Simulation summary

With PBE0-D3(BJ), we obtain for the gas-phase reaction Nb(NtBu)(NEt2)3 + H2 → Nb(NtBu)H(NEt2)2 + HNEt2 (remark: not checked against measurements) a ΔH(298 K) of reaction of 73.4 kJ mol⁻¹ and a ΔS(298 K, 1 bar) for the reaction of 68 J/(mol K).
With r²SCAN on HSE06 geometries, we obtain for P replacing Si (P_Si) in beta-Si₃N₄ in P6₃/m (charge 0, spin 1/2, about C1 symmetry, nucleus: P with 4 N at 1.67 to 1.81 Å, part of the defect and with the most spin) (remark: this charge is never the stable one) a Voronoi spin population of the atom of 0.379 electrons.